First-principles data

Q: What does HSE give for interstitial H near the interface of HfO2 on In-terminated InP(001) (1.5 Å into the InP from interface 2, the lower cation-terminated (001) face of InP against HfO2, bonded to 1 P at charge +1, bonded to 1 P at charge -1) (remark: one site in one model; one charge is only metastable; this method missed its lab check)?
A: The (+1/-1) charge transition level above the VBM of InP is 1.70 eV, the (+1/-1) charge transition level below the CBM of InP is -0.38 eV, the ε(+1/-1) − E_VBM, a-HfO2 is 3.24 eV and the depth of the (+1/-1) defect level below the conduction band edge of amorphous HfO2 is 2.32 eV.

Task: estimate the HSE result for an In dangling bond (back-bonded to two P and one O) near the Al2O3/In-terminated InP(001) interface (0.3 Å into InP from its cation-terminated (001) underside, which forms interface 2 with Al2O3) (remark: one site in one model; one charge is only metastable; the defect moves or rebonds away from this site; this method failed its lab check on Si and SiC).
Answer: (+1/0) charge transition level above the VBM of InP 1.64 eV, (+1/0) charge transition level below the CBM of InP -0.32 eV, ε(+1/0) − E_VBM, a-Al2O3 2.95 eV, depth of the (+1/0) defect level below the conduction band edge of amorphous Al2O3 2.49 eV, (+1/-1) charge transition level above the VBM of InP 1.60 eV and (+1/-1) charge transition level below the CBM of InP -0.28 eV